1. HfPdPtAl [F4̄3m]: HISS wavenumber of the lowest-lying optical phonon at the Brillouin zone centre (negative if imaginary) 48.16 1/cm